Simulation summary

According to HISS+SOC, rhombohedral Pb6HgSTe6 [R3m, No. 160] (remark: doubtful: this method may have relaxed the cell to another structure than the given one) has a computed band gap of 0.63 eV.